1. densified amorphous SiO2, one Kr atom, at one cell's bottleneck, in a ring of 9 Si and 9 O atoms, centred 1.43 Å from the nearest atom of the undisturbed glass, closest contact Kr to O 2.59 Å: transition-state theory on r2SCAN+rVV10 (remark: not checked against measurements; the glass is a bond-switching model; uncertain by an order of magnitude or more; a real film may be far more permeable) common logarithm of that cell's permeation coefficient in mol/(m s Pa) for a dilute gas at 25 °C -81.1, common logarithm of that cell's permeation coefficient in mol/(m s Pa) for a dilute gas at 200 °C -56.4, common logarithm of that cell's permeation coefficient in mol/(m s Pa) for a dilute gas at 400 °C -43.9, common logarithm of that cell's permeation coefficient in mol/(m s Pa) for a dilute gas at 900 °C -31.2